Calculated properties

HfPd4Pt4 [I4/mmm]; r²SCAN; magnetic moment: 0.00 Bohr magnetons per atom